First-principles data

ωB97M-V//ωB97X-D3(BJ) run on gaseous SbH2(NiPr2), name: (diisopropylamido)dihydridoantimony finished: N 2p character of the vertically ionized orbital = 72 %, C 2p character of the vertically ionized orbital = 14 %, H 1s character of the vertically ionized orbital = 8 %, hole-orbital RMS radius (vertical ionisation) = 1.7 angstrom
ωB97M-V//ωB97X-D3(BJ) run on gaseous LaCl2(NHtBu), name: (tert-butylamido)dichlorolanthanum finished: N 2p character of the vertically ionized orbital = 74 %, La 5d character of the vertically ionized orbital = 10 %, C 2p character of the vertically ionized orbital = 9 %, hole-orbital RMS radius (vertical ionisation) = 1.5 angstrom
ωB97M-V//ωB97X-D3(BJ) run on gaseous SbCl2(NEt2), name: dichloro(diethylamido)antimony finished: N 2p character of the vertically ionized orbital = 69 %, C 2p character of the vertically ionized orbital = 11 %, H 1s character of the vertically ionized orbital = 8 %, Cl 3p character of the vertically ionized orbital = 6 %, hole-orbital RMS radius (vertical ionisation) = 1.7 angstrom
ωB97M-V//ωB97X-D3(BJ) run on gaseous S(NEtMe)2, name: bis(ethylmethylamido)sulfur finished: N 2p character of the vertically ionized orbital = 76 %, H 1s character of the vertically ionized orbital = 15 %, C 2p character of the vertically ionized orbital = 5 %, hole-orbital RMS radius (vertical ionisation) = 2.1 angstrom
ωB97M-V//ωB97X-D3(BJ) run on gaseous Y(NCO)3, name: tris(isocyanato)yttrium finished: N 2p character of the vertically ionized orbital = 62 %, O 2p character of the vertically ionized orbital = 34 %, hole-orbital RMS radius (vertical ionisation) = 3.3 angstrom
ωB97M-V//ωB97X-D3(BJ) run on gaseous YCl2(NEt2), name: dichloro(diethylamido)yttrium finished: N 2p character of the vertically ionized orbital = 70 %, H 1s character of the vertically ionized orbital = 17 %, Y 4d character of the vertically ionized orbital = 4 %, hole-orbital RMS radius (vertical ionisation) = 1.6 angstrom